monoclinic Ca2La4CoNi3 (space group Cm, no. 8), +2% biaxial (001) strain at constant perpendicular cell length
functional: PET-OMat-S (machine-learned potential)
remark: without LO-TO splitting
top optical phonon: 150 cm-1

monoclinic AgAuS (space group P21/m, no. 11), ε_biax = +2% in the (100) plane
functional: HSE06+D3(BJ)
theoretical smallest direct gap: 0.473 eV
energy relative to the unstrained cell: 2.445 meV/atom
mean in-plane stress, positive in tension: 0.878 GPa

orthorhombic TiRuAl4 (space group Cmmm, no. 65)
functional: SevenNet-l3i5 (machine-learned potential)
bulk modulus: 108 GPa

monoclinic Ag5Sn (space group C2, no. 5)
functional: r2SCAN
density of states within about 0.2 eV of the Fermi level: 0.276 states/eV per atom

Al3BPAsSb2 (space group Amm2)
functional: PBEsol+D3(BJ)-ATM
energy of formation: 0.08 eV/atom

hexagonal LaNiBi (space group P63/mmc, no. 194)
functional: HSE06
remark: without LO-TO splitting
top optical phonon: 180 cm-1

triclinic Au2Al2Se3S (space group P1, no. 1)
functional: mBEEF
theoretical band gap: 0.98 eV

monoclinic Ca3Hf2ZrN6 (space group C2/m, no. 12)
functional: PBEsol
longitudinal speed of sound in a polycrystal: 7.159 km/s
transverse speed of sound in a polycrystal: 4.410 km/s
elastic Debye temperature: 618.7 K

pyrite-type palladium diarsenide
functional: PBEsol
density: 7.937 g/cm³
mean distance to the nearest neighbour: 2.458 Å
lattice constant a: 5.986 Å
mean distance from Pd to its 6 nearest neighbours: 2.496 Å
observed: density 7.935 g/cm³ (pyrite, 298 K), a = 5.98 Å (pyrite)

orthorhombic Cu2InGaSe2O2 (space group Fmm2, no. 42)
functional: r2SCAN
energy of formation: -0.76 eV/atom

hexagonal InAl3S4 (space group P63mc, no. 186)
functional: HSE06+D3(BJ)
elastic constant C13: 13.58 GPa
elastic constant C33: 48.27 GPa
elastic constant C44: 12.55 GPa
Poisson's ratio (Hill average): 0.252

rhombohedral Mg2NiCu3 (space group R-3m, no. 166)
functional: EAM (force field)
bulk modulus: 113 GPa